Simulation summary

Formula	Symmetry	System	Method	Calculated smallest direct gap [eV]
trigonal WMoSe2Te2	P3m1, No. 156	ε_biax = -1% in the (0001) plane	PBE+rVV10L	1.267
trigonal ordered SnS1.5Se0.5	P3m1, No. 156	ε_biax = +0.5% in the (0001) plane	GW (G₀W₀@LDA)	1.423
tetragonal Ba8Bi4OH2	I4/mmm, No. 139	-	r²SCAN	0.900
orthorhombic TiSn3O8	Immm, No. 71	uniaxial [100] strain of -4.5%	HSEsol	3.583